First-principles data

formula & case & method & remark & result \\
\hline
a-InGaZnO4 obtained at a quenching rate of 270 K ps⁻¹ & O atom (bonded to 1 In, 1 Ga and 1 Zn; 3.31 Å from the defect) at an O vacancy (charge 0; the missing O was bonded to 2 In, 1 Ga and 1 Zn; nearest metals Ga at 1.5 Å, Zn at 2.2 Å, In at 2.3 Å, In at 2.8 Å and Ga at 3.3 Å) & HSE06 on r²SCAN geometries & such values missed their lab check; a learned potential made the glass & ¹⁷O NMR quadrupolar coupling parameter C_Q 4.87 MHz \\
a-In–Ga–Zn–O with cation ratio In:Ga:Zn = 2:1:1 & O atom (bonded to 3 In and 1 Ga; 2.90 Å from the defect) at interstitial H (charge +1; as a hydroxyl; nearest metals Zn at 2.3 Å, In at 2.6 Å, In at 2.7 Å, In at 2.9 Å and In at 2.9 Å) & LAK on r²SCAN geometries & such values missed their lab check; a learned potential made the glass & ¹⁷O NMR quadrupolar coupling parameter C_Q -1.89 MHz \\
amorphous Ga2O3 & O atom (bonded to 3 Ga; 3.71 Å from the defect) at interstitial H (charge -1; as a hydroxyl; nearest metals Ga at 2.5 Å, Ga at 2.5 Å, Ga at 2.6 Å, Ga at 2.7 Å and Ga at 2.7 Å) & r2SCAN & such values missed their lab check; a learned potential made the glass; metals trap two of the electrons, and in HSE06 such forms are almost never as stable as charge +1; includes a lasting rearrangement of the glass & ¹⁷O NMR quadrupolar coupling parameter C_Q 6.19 MHz; asymmetry parameter of the nuclear quadrupole interaction 0.45 \\
amorphous In-Ga-Zn oxide (In:Ga:Zn = 1:2:1) & O atom (bonded to 2 Ga and 1 Zn; 2.77 Å from the defect) at an O vacancy (charge 0; the missing O was bonded to 1 In, 2 Ga and 1 Zn; nearest metals Ga at 1.6 Å, In at 1.6 Å, Zn at 1.9 Å, Ga at 3.2 Å and Ga at 3.2 Å) & LAK on r²SCAN geometries & such values missed their lab check; a learned potential made the glass; includes a lasting rearrangement of the glass & ¹⁷O NMR quadrupolar coupling parameter C_Q 4.69 MHz \\
a-In–Ga–Zn–O with cation ratio In:Ga:Zn = 1:1:4 & O atom (bonded to 1 Ga and 2 Zn; 3.49 Å from the defect) at an O vacancy holding one H (charge +1; as H on metal; the missing O was bonded to 4 Zn; nearest metals Zn at 2.1 Å, Zn at 2.3 Å, Zn at 2.4 Å, Zn at 2.6 Å and Zn at 3.3 Å) & LAK on r²SCAN geometries & such values missed their lab check; a learned potential made the glass; includes a lasting rearrangement of the glass & ¹⁷O NMR quadrupolar coupling parameter C_Q 4.25 MHz \\
a-In–Ga–Zn–O with cation ratio In:Ga:Zn = 3:1:2 & O atom (bonded to 2 In and 1 Zn at 1.96 to 2.07 Å), no defects, quench #4 & r2SCAN & such values missed their lab check; a learned potential made the glass & ¹⁷O NMR quadrupolar coupling parameter C_Q -4.25 MHz; asymmetry parameter of the nuclear quadrupole interaction 0.62 \\
a-In–Ga–Zn–O with cation ratio In:Ga:Zn = 10:1:1 & O atom (bonded to 4 In; 3.58 Å from the defect) at interstitial H (charge -1; as a hydroxyl; nearest metals In at 2.6 Å, In at 2.6 Å, In at 2.6 Å, In at 2.7 Å and In at 3.4 Å) & HSE06 on r²SCAN geometries & such values missed their lab check; a learned potential made the glass; it may ionize in a larger cell; metals trap two of the electrons, and in HSE06 such forms are almost never as stable as charge +1 & ¹⁷O NMR quadrupolar coupling parameter C_Q 3.76 MHz \\
a-In–Ga–Zn–O with cation ratio In:Ga:Zn = 2:3:1 & O atom (bonded to 1 In and 2 Ga; 2.86 Å from the defect) at an O vacancy holding two H (charge +2; as one H on metal and a hydroxyl; the missing O was bonded to 2 In, 1 Ga and 1 Zn; nearest metals Ga at 1.8 Å, In at 2.2 Å, Zn at 2.5 Å, In at 2.5 Å and In at 3.6 Å) & HSE06 on r²SCAN geometries & such values missed their lab check; a learned potential made the glass & ¹⁷O NMR quadrupolar coupling parameter C_Q 4.72 MHz \\
amorphous In-Ga oxide (In:Ga = 3:1) & O atom (bonded to 2 In and 1 Ga; 1.89 Å from the defect) at interstitial H (charge +1; as a hydroxyl; nearest metals In at 2.4 Å, Ga at 2.6 Å, In at 2.7 Å, In at 2.9 Å and Ga at 3.2 Å) & HSE06 on r²SCAN geometries & such values missed their lab check; a learned potential made the glass & ¹⁷O NMR quadrupolar coupling parameter C_Q 2.88 MHz \\
amorphous Ga-Zn-O with Ga:Zn = 1:1 & O atom (bonded to 2 Ga and 1 Zn; 1.93 Å from the defect) at interstitial H (charge -1; as a hydroxyl; nearest metals Zn at 2.5 Å, Ga at 2.6 Å, Zn at 2.6 Å, Zn at 2.6 Å and Zn at 2.6 Å) & HSE06 on r²SCAN geometries & such values missed their lab check; a learned potential made the glass; it may ionize in a larger cell; metals trap two of the electrons, and in HSE06 such forms are almost never as stable as charge +1; includes a lasting rearrangement of the glass & ¹⁷O NMR quadrupolar coupling parameter C_Q 5.34 MHz \\
a-In–Ga–Zn–O with cation ratio In:Ga:Zn = 4:2:3 & O atom (bonded to 2 In and 1 Ga; 3.70 Å from the defect) at an O vacancy holding one H (charge +1; as H on metal; the missing O was bonded to 2 In and 2 Zn; nearest metals In at 2.0 Å, Zn at 2.2 Å, In at 2.3 Å, Zn at 2.6 Å and In at 3.4 Å) & LAK on r²SCAN geometries & such values missed their lab check; a learned potential made the glass & ¹⁷O NMR quadrupolar coupling parameter C_Q -3.51 MHz \\
amorphous In-Zn-O with In:Zn = 1:3 & O atom (bonded to 1 In and 3 Zn; 2.88 Å from the defect) at interstitial H (charge -1; as H on metal; nearest metals In at 2.0 Å, In at 2.1 Å, Zn at 2.4 Å, Zn at 2.6 Å and Zn at 2.7 Å) & LAK on r²SCAN geometries & such values missed their lab check; a learned potential made the glass; usually not the lowest form at this charge & ¹⁷O NMR quadrupolar coupling parameter C_Q -2.66 MHz \\
amorphous In-Ga-O with In:Ga = 1:1 & O atom (bonded to 1 In and 2 Ga; 2.83 Å from the defect) at interstitial H (charge +1; as a hydroxyl; nearest metals In at 2.7 Å, Ga at 2.7 Å, In at 2.7 Å, Ga at 2.8 Å and In at 2.9 Å) & LAK on r²SCAN geometries & such values missed their lab check; a learned potential made the glass; includes a lasting rearrangement of the glass & ¹⁷O NMR quadrupolar coupling parameter C_Q 6.23 MHz \\
a-In–Ga–Zn–O with cation ratio In:Ga:Zn = 4:1:1 & O atom (bonded to 3 In and 1 Zn; 2.86 Å from the defect) at an O vacancy holding one H (charge -1; as H on metal; the missing O was bonded to 2 In and 1 Ga; nearest metals In at 1.7 Å, In at 1.8 Å, In at 2.1 Å, In at 3.0 Å and In at 3.6 Å) & r2SCAN & such values missed their lab check; a learned potential made the glass; it may ionize in a larger cell; metals trap two of the electrons, and in HSE06 such forms are almost never as stable as charge +1 & ¹⁷O NMR quadrupolar coupling parameter C_Q 3.00 MHz; asymmetry parameter of the nuclear quadrupole interaction 0.30 \\
a-In–Ga–Zn–O with cation ratio In:Ga:Zn = 2:2:1 & O atom (bonded to 3 Zn at 1.87 to 1.93 Å), no defects, quench #2 & r²SCAN with semicore states & such values missed their lab check; a learned potential made the glass & ¹⁷O NMR quadrupolar coupling parameter C_Q 4.76 MHz \\
amorphous Ga-Zn-O with Ga:Zn = 1:2 & O atom (bonded to 3 Ga at 1.87 to 1.94 Å), no defects, quench #1 & HSE06 on r²SCAN geometries & such values missed their lab check; a learned potential made the glass & ¹⁷O NMR quadrupolar coupling parameter C_Q 4.47 MHz \\
a-In–Ga–Zn–O with cation ratio In:Ga:Zn = 5:1:6 & O atom (bonded to 1 In, 1 Ga and 1 Zn at 1.84 to 2.15 Å), no defects, quench #1 & LAK on r²SCAN geometries & such values missed their lab check; a learned potential made the glass & ¹⁷O NMR quadrupolar coupling parameter C_Q 4.89 MHz \\
amorphous In-Zn-O with In:Zn = 1:1 & O atom (bonded to 2 In and 2 Zn; 2.90 Å from the defect) (the higher in coupling of 2 such) at an O vacancy holding two H (charge 0; as two H on metals; the missing O was bonded to 4 In; nearest metals In at 2.1 Å, In at 2.1 Å, In at 2.3 Å, In at 2.5 Å and In at 3.5 Å) & r2SCAN & such values missed their lab check; a learned potential made the glass; includes a lasting rearrangement of the glass; the sign means little, as η is near 1 & ¹⁷O NMR quadrupolar coupling parameter C_Q 3.50 MHz; asymmetry parameter of the nuclear quadrupole interaction 0.92 \\